Computed values

* Ba5Ag [P4/mmm], Mg substituting for Ag, 1 in 4: r2SCAN+SOC density of states within about 0.4 eV of the Fermi level 1.391 states/eV per atom
* Fe3Si [P4/mmm]: PBEsol+DMFT largest lasting moment of a d shell in the paramagnet 2.180 μB, largest instantaneous moment of a d shell 2.499 μB
* magnesium methanide (Mg₂C) [Fm-3m]: evGW@r2SCAN calculated widest gap near the Fermi level 1.073 eV, calculated gap between filled and empty levels 1.073 eV
* GaGe₂Sb [I-42d], (110) slab, 8.4 Å film: PET-OMat-S (machine-learned potential) surface energy 0.61 J/m²